Simulation summary

With r2SCAN, we obtain for AgBPt [R-3m, #166] a λ_dip (reflectance) of 660 nm and a reflectance at the dip minimum of 53 %.
Calculations on N6Ti4Zr [Cmcm, #63] with r2SCAN yield a λ_dip (reflectance) of 690 nm and a reflectance at the dip minimum of 16 %.
Calculations on BaGa4Pd [Pmma, #51] with r2SCAN yield a λ_dip (reflectance) of 620 nm and a reflectance at the dip minimum of 55 %.
With r2SCAN, we obtain for C2NiTi4 [Cmcm, #63] a λ_dip (reflectance) of 570 nm and a reflectance at the dip minimum of 43 %.
Calculations on CaLa4Se5 [I4/m, #87] with r²SCAN+rVV10 yield a λ_dip (reflectance) of 420 nm and a reflectance at the dip minimum of 8 %.
Calculations on La4SrTe8Y3 [R-3m, #166] with r²SCAN+rVV10 yield a λ_dip (reflectance) of 500 nm and a reflectance at the dip minimum of 9 %.
With r2SCAN, we obtain for AuCu2Ti [F-43m, #216] a λ_dip (reflectance) of 420 nm and a reflectance at the dip minimum of 41 %.
Calculations on Sc5Pd4Sn [P4/mmm] with r2SCAN yield a λ_dip (reflectance) of 430 nm and a reflectance at the dip minimum of 32 %.
Calculations on AuGa4Rh [Imma, #74] with r2SCAN yield a λ_dip (reflectance) of 490 nm and a reflectance at the dip minimum of 46 %.
With r2SCAN, we obtain for CaGeNi2 [Pmmn, #59] a λ_dip (reflectance) of 500 nm and a reflectance at the dip minimum of 45 %.
Calculations on AlAuBaSn2 [I4mm, #107] with r2SCAN yield a λ_dip (reflectance) of 440 nm and a reflectance at the dip minimum of 52 %.
With r2SCAN, we obtain for PdSnSr [Pnma, #62] a λ_dip (reflectance) of 500 nm and a reflectance at the dip minimum of 43 %.
With r2SCAN, we obtain for Mo5N6 [P63/mcm, #193] a λ_dip (reflectance) of 460 nm and a reflectance at the dip minimum of 39 %.
Calculations on RuV3 [Cmcm, #63] with r2SCAN yield a λ_dip (reflectance) of 480 nm and a reflectance at the dip minimum of 57 %.
Calculations on Ga6Mg5Zn [Immm, #71] with r2SCAN yield a λ_dip (reflectance) of 690 nm and a reflectance at the dip minimum of 76 %.
With r2SCAN, we obtain for AgAl2Au4Mg [R-3m, #166] a λ_dip (reflectance) of 620 nm and a reflectance at the dip minimum of 69 %.